DFT results

Mo substituting for W (Mo_W) in orthorhombic WB4 in Immm, #71 ((001)-oriented, in-plane biaxial strain of +1.5%, 1 of 6 sites doped) was studied in r2SCAN, where its substitution energy equals -0.26 eV.
N substituting for C (N_C) in trigonal Si3CGe2 in P3m1, #156 (at a (0001) biaxial strain of +2.25% (ordered structure's axes), site fraction 1/4) was studied in PBEsol, where its substitution energy equals -2.11 eV.